Si(111), with one H on each top Si atom, reaction Si-H* + SiMe3(NMe2) → Si-SiMe3* + HNMe2 (ligand exchange on a hydrogen-ended surface), 1.15 nm² cell by rev-vdW-DF2//r2SCAN+rVV10 (remark: not checked against measurements) => binding energy before reaction (negative if bound) -0.41 eV, E<sub>rxn</sub> (separated products vs. separated reactants) 0.11 eV, ΔE<sub>rxn</sub> from the separated reactants to the adsorbed products, prior to desorption -0.22 eV, E<sub>des</sub> of the gaseous product 0.33 eV
cubic Pt in Fm-3m, cubic, B interstitial migration, highest saddle point along the three-dimensional migration path, B with 4 Pt in its first coordination shell by r2SCAN (remark: run without spin, though r2SCAN would give the crystal moments; rough, from a coarse k-mesh) => trace of the relaxation volume tensor 12.7 Å^3
orthorhombic Y<sub>2</sub>B<sub>3</sub>C<sub>2</sub> in Cmmm, orthorhombic, DFT-r2SCAN optimised structure, a<sub>0</sub> < c<sub>0</sub> < b<sub>0</sub> by HSE06 + Boltzmann transport with a constant mean free path (remark: the same calculation in r2SCAN missed its lab check; a component's sign depends on the scattering that is assumed) => low-field ordinary Hall constant at 295 K for a field applied along the a direction (positive if hole-like) -1.32 ×10⁻¹⁰ m³/C, ordinary R<sub>H</sub> (B ∥ b, B → 0, 295 K) -1.82 ×10⁻¹⁰ m³/C, ordinary Hall coefficient R<sub>0</sub> in the low-field limit (T = 295 K, H ∥ c, negative for electrons) 2.68 ×10⁻¹⁰ m³/C, orientationally averaged weak-field ordinary Hall coefficient at 295 K -0.152 ×10⁻¹⁰ m³/C
oxygen vacancy (V_O) close to the interface between amorphous Al<sub>2</sub>O<sub>3</sub> and amorphous InGaZn<sub>4</sub>O<sub>7</sub>, z = 5.0 Å into a-InGaZn<sub>4</sub>O<sub>7</sub> (z = 0 at interface 1), bonding neighbors: 1 Ga, 3 Zn, E<sub>F</sub> = 0 at the a-InGaZn<sub>4</sub>O<sub>7</sub> VBM, O<sub>2</sub> molecules as chemical potential reference by HSE06 (remark: one site in one model; includes a wider rearrangement of the stack; not checked against measurements) => E<sub>f</sub> (q = +1) 1.68 eV, E<sub>f</sub> (q = 0) 2.88 eV
β-Si<sub>3</sub>N<sub>4</sub>, O on the N site, at the 2c position, 3 × Si at ⟨d⟩ = 1.73 Å, Δμ = 0 for every species exchanged, relative to its elemental phase by rev-vdW-DF2 with HSE06 band edges (remark: not checked against measurements) => formation energy with the Fermi level at midgap -0.97 eV, preferred defect charge q with the electron chemical potential at mid-gap 1 e
Re in P63/mmc, Ta migration by the vacancy mechanism, on Re's site, paired with a vacancy of Re by RPBE on r2SCAN geometries (remark: the same calculation in r2SCAN missed its lab check on differences between solutes) => Q with thermal equilibrium vacancies 4.48 eV, diffusion activation energy at constant vacancy concentration 1.35 eV
gaseous SnCl3(OtBu), name: (tert-butoxo)trichlorotin by ωB97M-V without VV10//ωB97X-D3(BJ) => dipole moment 2.63 D
S substitution for Rh at the coincidence-lattice interface between RhAl(110) and O-terminated α-quartz SiO<sub>2</sub>(0001), solute coverage 1 atom per 1.25 nm², 10:6 coincidence cell, 0° rotation, SiO<sub>2</sub> strained 0.9% and -1.1% by RPBE (remark: the same calculation in r2SCAN missed its lab check; an idealized interface, with no sites tried inside the SiO2; the partner has distorted; the fracture surfaces are metastable; the conductor would break within itself first; the bare oxygen-rich face may have a lower form) => change in Griffith work of interfacial separation per solute atom (Rice-Wang, negative if embrittling), solute on the RhAl fracture surface -0.68 eV
F-covered Ge(111), reaction H2(g) + F* → H* + HF(g) (exchange with a surface group; the two bonds swap partners) at a surface Ge atom, 1.25 nm² cell by HSE06-D3(BJ)//r2SCAN+rVV10 (remark: not checked against measurements) => binding energy before reaction (negative if bound) -0.05 eV, E<sub>rxn</sub> (separated products vs. separated reactants) -0.06 eV
amorphous Al<sub>2</sub>O<sub>3</sub> with 7.2 OH/nm², reaction O-H* + Ta(NMe2)5 → O-Ta(NMe2)4* + HNMe2 (Ta(NMe2)5 = pentakis(dimethylamido)tantalum), slab cell with a surface area of 1.11 nm² by rev-vdW-DF2//r2SCAN+rVV10 (remark: r2SCAN+rVV10 missed its lab check on barriers; one patch of a glass that a learned potential made; other bonds change too; the slab has a lower form) => transition-state energy relative to the separated reactants -1.03 eV
the reaction N2* → 2 N* on Ru(0001) precovered with 11.8 O per nm², 1.02 nm² cell by optB88-vdW//rev-vdW-DF2 (remark: not checked against measurements) => ΔE of reaction with adsorbates at infinite separation 0.83 eV
decomposition CH<sub>2</sub>CCHC(CH<sub>2</sub>)OH* → CH<sub>2</sub>CCHC(CH<sub>2</sub>)O* + H* over Si-terminated PtSi(011), indexed with b < a < c by optB88-vdW//rev-vdW-DF2 (remark: not checked against measurements) => ΔE of reaction with adsorbates at infinite separation -0.81 eV
wurtzite Al0.67Sc0.33N with Y on 12.5% of the cation sites, stress-free, one quasi-random Al26Sc16Y6N48 cell by LDA (remark: the same calculation in r2SCAN+rVV10 missed its lab check) => in-plane optical dielectric constant (perpendicular to c) 5.77, high-frequency dielectric constant parallel to the c axis 6.05
NiAl in Pm-3m, in tension along [100], other stresses relaxed by r2SCAN => volume change at 1% tensile strain 0.2 %, volume change at 2.5% tensile strain 0.5 %, volume change at 5% tensile strain 1.0 %, volume change at 7.5% tensile strain 1.5 %, volume change at 10% tensile strain 1.9 %, volume change at 12.5% tensile strain 2.2 %
WO2 adsorbed on Si-terminated tetragonal WSi2(112) by rev-vdW-DF2 (remark: the surface itself rearranges) => change in zero-point energy upon adsorption 0.04 eV, net adsorbate charge (Bader partitioning of the electron density) -1.47 e, ΔΦ (after minus before adsorption) at one adsorbate per 1.24 nm² -0.05 eV, highest harmonic vibrational frequency of the adsorbate 614 cm-1
Cl* on N-precovered, Al/Sc-terminated Al<sub>3</sub>Sc(111) (12.1 N/nm²), lateral cell area: 1.16 nm² by rev-vdW-DF2 (remark: the surface itself rearranges; the layer rearranges into a lower form than its reference; the layer has a lower arrangement that the search missed; may include a further rebuilding of the surface) => net adsorbate charge (Bader partitioning of the electron density) -0.85 e, adsorbate-induced work function change 0.32 eV, highest harmonic vibrational frequency of the adsorbate 255 cm-1
amorphous HfO<sub>2</sub> with 6.7 OH/nm², reaction [C4H10O3Si]H* + HfCp(NMe2)3 → [C4H10O3Si]Hf(C5H5)(NMe2)2* + HNMe2 (HfCp(NMe2)3 = (cyclopentadienyl)tris(dimethylamido)hafnium) at a full inhibitor layer of butyltrihydroxysilane (bound by Si(nBu)(OH)3 + OH* → SiC4H11O3* + H2O; 4.2 per nm²), in-plane cell area 1.19 nm², pressure of the gas 10 Pa by transition-state theory on HSE06-D3(BJ)//r2SCAN+rVV10 (remark: not checked against measurements; from a constrained structure, not a true saddle; one patch of a glass that a learned potential made; the reference layer relaxed to a lower form; with estimated vibrations) => Arrhenius activation energy E<sub>a</sub> with the adsorbed state as initial state, T = 250 °C 0.59 eV, log10 of the first-order rate constant for reaction of the adsorbed species, in s⁻¹, at 250 °C 2.4, lg of the reactive collision probability at the surface at 250 °C -10.4
cubic TiN in Fm-3m, cubic, Fe diffusing by the vacancy mechanism, occupying the Ti lattice site, associated with a missing Ti atom by RPBE on r2SCAN geometries (remark: not checked against measurements) => binding energy of the solute–vacancy pair (positive values mean binding) -0.01 eV
amorphous InGaZnO<sub>4</sub> with 6.9 OH groups/nm², surface O atom (bonded to 2 Zn, and to Ti of the adsorbate; 0.3 Å below the adsorbate-free surface's top heavy atom) beside intact adsorbed TiCl4, at a coverage of 0.86/nm² by r2SCAN+rVV10 (remark: one small patch, and a learned potential made the glass; the surface is metastable, as it has a lower form; a bond of the surface opens) => shortest O–Zn bond length 1.98 Å, maximum O–Zn bond length 2.24 Å, interatomic distance of the O-Ti bond (substrate to adsorbate) 1.69 Å
bare cubic TaN(100), distorted, F atom (in C4F6; bonded to C, and to Ta of the surface; one of 2 alike) of reacted octafluorocyclobutane (split into C4F6 (on Ta) and 2 × F (on Ta)), coverage 0.65 per nm² by r2SCAN ΔSCF on r2SCAN+rVV10 geometries (remark: its lab check passed, but had no case like this; the thin slab distorts; the surface is metastable, as it has a lower form; the slab is probably too thin, so it may be 0.4 eV off; other products may be lower) => F 1s binding energy (referenced to the Fermi level, calibrated to one measured line) 688.51 eV
tetragonal SrTiO<sub>3</sub>(001) exposing a bare SrO surface plane, etch step CH3Cl(g) → CH3 (on 1 O and 1 Sr) + Cl (on 2 Sr) (CH3Cl breaking its C-Cl bond), A = 1.21 nm² per surface cell by transition-state theory on rev-vdW-DF2//r2SCAN+rVV10 (remark: not checked against measurements) => log10 of the rate in s⁻¹ at which a free site reacts over the barrier with the gas at 1 Torr, 25 °C -9.5, log10 of the rate in s⁻¹ at which a free site reacts over the barrier with the gas at 1 Torr, 250 °C -4.5, log10 of the rate in s⁻¹ at which a free site reacts over the barrier with the gas at 1 Torr, 600 °C -1.7, log10(k/s⁻¹) from the adsorbed state at 25 °C -5.1, log10(k/s⁻¹) from the adsorbed state at 250 °C 2.3, log10(k/s⁻¹) from the adsorbed state at 600 °C 6.3
Σ79 (10 7 3)[-111] symmetric tilt grain boundary in fcc Cu by RPBE (remark: the same calculation in r2SCAN missed its lab check) => interfacial energy of the grain boundary 0.793 J/m^2
α-cristobalite SiO<sub>2</sub>(101) terminated by 4.9 non-geminal single silanol groups per nm², reaction Ge-O-H* + Hf(NMe2)4 → Ge-O-Hf(NMe2)3* + HNMe2 (next cycle's ligand exchange; following O-H* + GeCl4 → O-GeCl3* + HCl and then O-GeCl3* + H2O → O-GeCl2(OH)* + HCl and then O-GeCl2(OH)* + H2O → O-GeCl(OH)2* + HCl and then O-GeCl(OH)2* + H2O → O-Ge(OH)3* + HCl; the grafted Ge is bonded to one O of the surface), lateral cell area of 1.63 nm² by rev-vdW-DF2//r2SCAN+rVV10 (remark: not checked against measurements) => binding energy before reaction (negative if bound) -1.37 eV, reaction energy from separated reactants to separated products, best site found -1.29 eV, ΔE<sub>rxn</sub> from the separated reactants to the adsorbed products, prior to desorption -1.19 eV
adsorbed GeH<sub>4</sub> on β-Ga<sub>2</sub>O<sub>3</sub>(010) after fluorination to 2.9 terminal plus 8.7 bridging F per nm², molecular adsorption, coverage 0.73 nm⁻² by r2SCAN+rVV10 (remark: the surface is metastable, as it has a lower form) => Bader net charge on the adsorbed molecule or its fragments 0.18 e, adsorption-induced change in vacuum level, ΔE<sub>vac</sub> -0.63 eV